DFT results

## reaction PbOCl2(g) → PbCl2(g) + O(g)
CCSD(T)//ωB97X-D3(BJ) results
remark: not checked against measurements
bond dissociation energy at 0 K: 1.00 eV